Simulation summary

Crystal	Theory	Remark	Result
Fm-3m ScSb(100) on F-43m ZnS(100), fit 2	r2SCAN+rVV10	this method failed a lab check: work of separation	work of separation 0.570 J/m2
Fm-3m VH2(111) on Fm-3m SrS(100)	r2SCAN+rVV10	this method failed a lab check: work of separation	work of separation 0.485 J/m2
trigonal ZrS<sub>2</sub>(0001)/monoclinic V<sub>2</sub>O<sub>5</sub>(001)	r2SCAN+rVV10	-	work of separation 0.200 J/m2; d<sub>min</sub> (film–substrate) 3.11 Å; interface dipole (ID) -0.686 eV
Pnma CoB(001) on P4/nmm WO3(001)	r2SCAN+rVV10	this method failed a lab check: work of separation	work of separation 1.14 J/m2
Fd-3m MgAl2O4(110) on Pm-3m BaSnO3(110), fit 2	r2SCAN+rVV10	-	work of separation 2.96 J/m2; d<sub>min</sub> (film–substrate) 1.85 Å; interface dipole (ID) 0.544 eV
cubic BaF<sub>2</sub>(110)/cubic Y<sub>2</sub>O<sub>3</sub>(110)	r2SCAN+rVV10	-	work of separation 0.897 J/m2; d<sub>min</sub> (film–substrate) 2.26 Å; interface dipole (ID) -0.607 eV
cubic BaS(100)/orthorhombic Rb<sub>2</sub>ZnCl<sub>4</sub>(001)	r2SCAN+rVV10	-	work of separation 0.313 J/m2; d<sub>min</sub> (film–substrate) 3.21 Å; interface dipole (ID) 0.628 eV
cubic InSb(110)/trigonal La<sub>2</sub>O<sub>2</sub>S(01-11)	r2SCAN+rVV10	-	work of separation 0.367 J/m2; d<sub>min</sub> (film–substrate) 2.23 Å; interface dipole (ID) 1.17 eV
orthorhombic Sr<sub>2</sub>Nb<sub>2</sub>O<sub>7</sub>(010)/tetragonal SnO(001)	r2SCAN+rVV10	-	work of separation 0.350 J/m2; d<sub>min</sub> (film–substrate) 3.51 Å; interface dipole (ID) 0.0487 eV
Pnma GdAlO3(001) on Pnma YFeO3(100), fit 2	r2SCAN+rVV10	-	work of separation 3.28 J/m2; d<sub>min</sub> (film–substrate) 1.89 Å; interface dipole (ID) -0.0901 eV
cubic NaCl(110)/tetragonal ZnSnP<sub>2</sub>(110), fit 2	r2SCAN+rVV10	-	work of separation 0.711 J/m2; d<sub>min</sub> (film–substrate) 2.63 Å; interface dipole (ID) -1.38 eV
tetragonal CdZnTe<sub>2</sub>(112) [zincblende (110)]/tetragonal AgAlSe<sub>2</sub>(101)	r2SCAN+rVV10	-	work of separation 0.514 J/m2; d<sub>min</sub> (film–substrate) 2.46 Å; interface dipole (ID) -0.268 eV
ZrN(001) (rock salt structure) covered by Sn(100)	r2SCAN+rVV10	-	work of separation 1.60 J/m2; work of adhesion W<sub>ad</sub> (at most 2γ_metal) 1.19 J/m2; equilibrium contact angle 0 °; metal–substrate distance 2.75 Å
rhombohedral MoB<sub>2</sub>(10-14)/perovskite LaRhO<sub>3</sub>(001)	r2SCAN+rVV10	this method failed a lab check: work of separation	work of separation 3.25 J/m2
hexagonal CdS(10-10)/cubic BaZrO<sub>3</sub>(100)	r2SCAN+rVV10	-	work of separation 0.742 J/m2; d<sub>min</sub> (film–substrate) 2.19 Å; interface dipole (ID) 2.48 eV
cubic ScSe(100)/CsCl-type NdHg(100)	r2SCAN+rVV10	-	work of separation 1.67 J/m2; d<sub>min</sub> (film–substrate) 2.88 Å; contact potential difference -0.133 eV